## orthorhombic HfSn₂SiO₈ (#47), +2% biaxial strain in the (001) plane
PBEsol results
theoretical E_gap: 1.28 eV